Calculated properties

(CH3)3CN on O/Mo(110) at an O precoverage of 9.1 atoms/nm² (1.75 nm² cell) was studied in RPBE//rev-vdW-DF2 (remark: the same calculation in rev-vdW-DF2 missed its lab check on clean surfaces), where its energy of formation from CH4(g), NH3(g) and H2(g) equals 3.11 eV.
Within ωB97M-V//ωB97X-D3(BJ), the gas-phase Cl-loss channel [FeCl2(CO)2]⁺ → [FeCl(CO)2]⁺ + Cl (remark: not checked against measurements; a ground state's spin is unsure) is found to have a fragmentation energy at 0 K of 2.01 eV.
Within r2SCAN-D4//ωB97X-D3(BJ), the gas-phase reaction of Ir(acac)(CO)2 with BCl3 to give IrCl(CO)2 and BCl2OC(CH3)(CHC(CH3)(O)) by ligand exchange (acac: acetylacetonate) (remark: not checked against measurements) is found to have a molar reaction enthalpy ΔrH at T = 298 K of -7.5 kJ mol⁻¹.
Os (space group P63/mmc) was studied in RPBE (remark: not checked against measurements), where its total Fermi surface area, summed over both spins equals 53.9 Å⁻², its average carrier speed at the Fermi level equals 7.89 ×10⁵ m/s and its Fermi-level DOS per atom equals 0.624 states/(eV atom).
One NO molecule in glassy SiO2 was studied in transition-state theory on r2SCAN on r2SCAN+rVV10 geometries (remark: not checked against measurements; a learned potential made the glass; the search can miss sites where the gas takes an electron or reacts; uncertain by an order of magnitude or more; a real film may be far more permeable), where its log10 permeability in mol/(m s Pa) at 25 °C (dilute-gas limit, median of 5 cells) equals -29.5, its log10 permeability in mol/(m s Pa) at 200 °C (dilute-gas limit, median of 5 cells) equals -24.3, its log10 permeability in mol/(m s Pa) at 400 °C (dilute-gas limit, median of 5 cells) equals -21.6 and its log10 permeability in mol/(m s Pa) at 900 °C (dilute-gas limit, median of 5 cells) equals -18.7.
Within r2SCAN meta-GGA, an In atom (bonded to 6 O; 3.64 Å from the defect) at an O vacancy (charge +2; the missing O was bonded to 2 In, 1 Ga and 1 Zn; nearest metals In at 2.3 Å, In at 2.3 Å, Zn at 2.5 Å, Ga at 2.9 Å and Ga at 3.2 Å) in non-crystalline InGaZnO4 (remark: not checked against measurements; a learned potential made the glass; without the cell's charged background, about 0.2 eV higher per unit of positive charge; with the core hole its sign may differ) is found to have an initial-state In 1s core-level binding energy shift relative to the In average in the defect-free film of 0.14 eV and an initial-state chemical shift of the In 1s XPS binding energy from the same atom's defect-free value of 0.17 eV.
A Zn atom (bonded to 4 O; 2.82 Å from the defect) at an O vacancy (charge +2; the missing O was bonded to 3 In; nearest metals In at 2.2 Å, In at 2.5 Å, Ga at 2.7 Å, Zn at 2.7 Å and Zn at 2.8 Å) in amorphous indium gallium zinc oxide with an atomic ratio of In:Ga:Zn = 2:1:1 was studied in r2SCAN meta-GGA (remark: not checked against measurements; a learned potential made the glass; includes a lasting rearrangement of the glass; without the cell's charged background, about 0.2 eV higher per unit of positive charge; with the core hole its sign may differ), where its initial-state Zn 1s core-level binding energy shift relative to the Zn average in the defect-free film equals 0.07 eV and its initial-state chemical shift of the Zn 1s XPS binding energy from the same atom's defect-free value equals 0.20 eV.
Within r2SCAN meta-GGA, Zn_i in α-gallium oxide is found to have a shortest Zn–O separation, defect charge +2 of 2.04 Å.